TlAuBi2 (space group P4/mmm)
functional: GGA-PBE
remark: doubtful
mean Fermi velocity ⟨v_F⟩: 7.354 10⁵ m/s

AuCu (space group Pm-3m)
functional: PBE+D3(BJ)
remark: doubtful
mean Fermi velocity ⟨v_F⟩: 10.26 10⁵ m/s

4H-Au, -1.5% [0001] uniaxial strain
functional: PW91
mean Fermi velocity ⟨v_F⟩: 13.02 10⁵ m/s

AuCu3-type YTl3 (space group Pm-3m)
functional: GGA-PBE
mean Fermi velocity ⟨v_F⟩: 6.602 10⁵ m/s
polarization-averaged intraband plasma energy: 6.156 eV
product of resistivity and electron mean free path, averaged over directions: 11.91 10⁻¹⁶ Ω m²

AgGaSeTe (space group P4mm)
functional: GGA-PBEsol
mean Fermi velocity ⟨v_F⟩: 5.572 10⁵ m/s

GaAl (space group R-3m), under biaxial strain of -2% in the (0001) plane
functional: LDA+SOC
remark: doubtful
mean Fermi velocity ⟨v_F⟩: 14.03 10⁵ m/s

Ni2CuSn (space group P-6m2)
functional: GGA-PBE
remark: doubtful
mean Fermi velocity ⟨v_F⟩: 4.111 10⁵ m/s

WSeTe (space group P3m1)
functional: optB88-vdW
mean Fermi velocity ⟨v_F⟩: 3.192 10⁵ m/s

SiSbCl (space group P3m1)
functional: r²SCAN+rVV10
mean Fermi velocity ⟨v_F⟩: 4.204 10⁵ m/s

MoSSe (space group P3m1), keeping the HfSSe lattice
functional: LDA (VWN)
mean Fermi velocity ⟨v_F⟩: 1.661 10⁵ m/s

Ge (space group P63/mmc)
functional: GGA-PBE
remark: doubtful
mean Fermi velocity ⟨v_F⟩: 12.61 10⁵ m/s

TiS2 (space group P-3m1), under biaxial strain of +1.5% in the (0001) plane
functional: GGA-PBEsol
mean Fermi velocity ⟨v_F⟩: 3.125 10⁵ m/s